First-principles data

Formula; Symmetry; Method; Result
C₉H₇NS₂; P2₁/c; r²SCAN with spin–orbit coupling; "energy separation of the spin-split valence bands 0.00 meV; k-linear spin-splitting coefficient of the valence band 0.00 eV Å; spin-splitting energy ΔE (CB) 0.00 meV; spin-splitting parameter α of the conduction band 0.00 eV Å"
C₁₆H₁₄N₄S₂; Pc; r²SCAN with spin–orbit coupling; "energy separation of the spin-split valence bands 0.00 meV; spin-splitting energy ΔE (CB) 0.00 meV"
NaAcTiO₄; P4/nmm; r²SCAN with spin–orbit coupling; "energy separation of the spin-split valence bands 0.00 meV; k-linear spin-splitting coefficient of the valence band 0.00 eV Å; spin-splitting energy ΔE (CB) 0.00 meV; spin-splitting parameter α of the conduction band 0.00 eV Å"
β-barium hexafluorozirconate; -; r²SCAN with spin–orbit coupling; "energy separation of the spin-split valence bands 0.00 meV; k-linear spin-splitting coefficient of the valence band 0.00 eV Å; spin-splitting energy ΔE (CB) 0.00 meV; spin-splitting parameter α of the conduction band 0.00 eV Å"
BaCaBr₄; P2/c; r²SCAN with spin–orbit coupling; "energy separation of the spin-split valence bands 0.00 meV; k-linear spin-splitting coefficient of the valence band 0.00 eV Å; spin-splitting energy ΔE (CB) 0.00 meV; spin-splitting parameter α of the conduction band 0.00 eV Å"
IrAt₃; C2/m; r²SCAN with spin–orbit coupling; "energy separation of the spin-split valence bands 0.00 meV; k-linear spin-splitting coefficient of the valence band 0.00 eV Å; spin-splitting energy ΔE (CB) 0.00 meV; spin-splitting parameter α of the conduction band 0.00 eV Å"
PbCuSF; P4/nmm; r²SCAN with spin–orbit coupling; "energy separation of the spin-split valence bands 0.00 meV; k-linear spin-splitting coefficient of the valence band 0.00 eV Å; spin-splitting energy ΔE (CB) 0.00 meV; spin-splitting parameter α of the conduction band 0.00 eV Å"
AuAlS₂; C2/c; r²SCAN with spin–orbit coupling; "energy separation of the spin-split valence bands 0.00 meV; k-linear spin-splitting coefficient of the valence band 0.00 eV Å; spin-splitting energy ΔE (CB) 0.00 meV; spin-splitting parameter α of the conduction band 0.00 eV Å"
NaHgAuSe₂; Pccm; r²SCAN with spin–orbit coupling; "energy separation of the spin-split valence bands 0.00 meV; k-linear spin-splitting coefficient of the valence band 0.00 eV Å; spin-splitting energy ΔE (CB) 0.00 meV; spin-splitting parameter α of the conduction band 0.00 eV Å"
C₈H₅CuN₂O₂; P2₁/c; r²SCAN with spin–orbit coupling; "energy separation of the spin-split valence bands 0.00 meV; k-linear spin-splitting coefficient of the valence band 0.00 eV Å; spin-splitting energy ΔE (CB) 0.00 meV; spin-splitting parameter α of the conduction band 0.00 eV Å"
CaBiVO₅; P2₁/c; r²SCAN with spin–orbit coupling; "energy separation of the spin-split valence bands 0.00 meV; k-linear spin-splitting coefficient of the valence band 0.00 eV Å; spin-splitting energy ΔE (CB) 0.00 meV; spin-splitting parameter α of the conduction band 0.00 eV Å"
InGa₂F₉; P321; r²SCAN with spin–orbit coupling; "energy separation of the spin-split valence bands 6 meV; k-linear spin-splitting coefficient of the valence band 0.08 eV Å; spin-splitting energy ΔE (CB) 0.00 meV"
Y₂SeF₄; R3̄m; r²SCAN with spin–orbit coupling; "energy separation of the spin-split valence bands 0.00 meV; k-linear spin-splitting coefficient of the valence band 0.00 eV Å; spin-splitting energy ΔE (CB) 0.00 meV; spin-splitting parameter α of the conduction band 0.00 eV Å"
chalcopyrite CdGeP2; I-42d; r²SCAN with spin–orbit coupling; "energy separation of the spin-split valence bands 0.00 meV; spin-splitting energy ΔE (CB) 0.00 meV"
SrLa₂HfO₆; R3; r²SCAN with spin–orbit coupling; "energy separation of the spin-split valence bands 21 meV; spin-splitting energy ΔE (CB) 0.00 meV; spin-splitting parameter α of the conduction band 0.06 eV Å"
Y₂VO₄(AsO₄); I4̄m2; r²SCAN with spin–orbit coupling; "energy separation of the spin-split valence bands 0.00 meV; spin-splitting energy ΔE (CB) 0.00 meV"
SrAsSe3; P21/c; r²SCAN with spin–orbit coupling; "energy separation of the spin-split valence bands 0.00 meV; k-linear spin-splitting coefficient of the valence band 0.00 eV Å; spin-splitting energy ΔE (CB) 0.00 meV; spin-splitting parameter α of the conduction band 0.00 eV Å"
Sr₃La₂UN₆; C2/m; r²SCAN with spin–orbit coupling; "energy separation of the spin-split valence bands 0.00 meV; k-linear spin-splitting coefficient of the valence band 0.00 eV Å; spin-splitting energy ΔE (CB) 0.00 meV; spin-splitting parameter α of the conduction band 0.00 eV Å"
CsAlPo2; C2/c; r²SCAN with spin–orbit coupling; "energy separation of the spin-split valence bands 0.00 meV; k-linear spin-splitting coefficient of the valence band 0.00 eV Å; spin-splitting energy ΔE (CB) 0.00 meV; spin-splitting parameter α of the conduction band 0.00 eV Å"
NaHg2InBr4; P1; r²SCAN with spin–orbit coupling; "energy separation of the spin-split valence bands 4 meV; spin-splitting energy ΔE (CB) 0.00 meV"
Ba₂Ag₂ThSe₅; C2/m; r²SCAN with spin–orbit coupling; "energy separation of the spin-split valence bands 0.00 meV; k-linear spin-splitting coefficient of the valence band 0.00 eV Å; spin-splitting energy ΔE (CB) 0.00 meV; spin-splitting parameter α of the conduction band 0.00 eV Å"
Y₃BiO₃; C2/m; r²SCAN with spin–orbit coupling; "energy separation of the spin-split valence bands 0.00 meV; k-linear spin-splitting coefficient of the valence band 0.00 eV Å; spin-splitting energy ΔE (CB) 0.00 meV; spin-splitting parameter α of the conduction band 0.00 eV Å"
C10H5ClO3; P-1; r²SCAN with spin–orbit coupling; "energy separation of the spin-split valence bands 0.00 meV; k-linear spin-splitting coefficient of the valence band 0.00 eV Å; spin-splitting energy ΔE (CB) 0.00 meV; spin-splitting parameter α of the conduction band 0.00 eV Å"
BiAuOSe; P21; r²SCAN with spin–orbit coupling; "energy separation of the spin-split valence bands 100 meV; k-linear spin-splitting coefficient of the valence band 0.56 eV Å; spin-splitting energy ΔE (CB) 60 meV; spin-splitting parameter α of the conduction band 0.60 eV Å"